compound & symmetry & functional & average electron effective mass [m_0] \\
\hline
monoclinic AlCa$_{3}$Ga$_{2}$O$_{14}$Si$_{2}$Ta & C2, No. 5 & PBEsol & 0.74 \\